{"formula": "AgRb₂Sb", "sg": "Cmcm", "xc": "DFT-PBEsol", "VRH shear modulus G [GPa]": 7.79, "Young's modulus (Voigt–Reuss–Hill average) [GPa]": 20.33, "VRH Poisson's ratio": 0.304, "longitudinal sound speed in the polycrystalline material [km s⁻¹]": 2.466, "isotropic aggregate V_S [km s⁻¹]": 1.308, "Debye temperature from elastic constants [K]": 131.2}
{"formula": "GaRhLa₂", "sg": "Amm2", "xc": "SevenNet-l3i5 (machine-learned potential)", "remark": "doubtful: it relaxed to a cell whose proportions differ from the given one's by over 8%", "VRH shear modulus G [GPa]": 14.62, "Young's modulus (Voigt–Reuss–Hill average) [GPa]": 40.83, "VRH Poisson's ratio": 0.396, "longitudinal sound speed in the polycrystalline material [km s⁻¹]": 3.429, "isotropic aggregate V_S [km s⁻¹]": 1.423, "Debye temperature from elastic constants [K]": 162.0}
{"formula": "Ga₄La", "sg": "I4/mmm", "xc": "MACE-MPA-0 (machine-learned potential)", "VRH shear modulus G [GPa]": 23.29, "Young's modulus (Voigt–Reuss–Hill average) [GPa]": 61.91, "c11 [GPa]": 73.22, "c12 [GPa]": 50.79, "c13 [GPa]": 53.00, "c33 [GPa]": 87.39}
{"formula": "Mg₂SSe", "sg": "I-42d", "xc": "DFT-r2SCAN", "VRH shear modulus G [GPa]": 19.59, "Young's modulus (Voigt–Reuss–Hill average) [GPa]": 52.58, "c11 [GPa]": 69.90, "c12 [GPa]": 48.30, "c13 [GPa]": 48.32}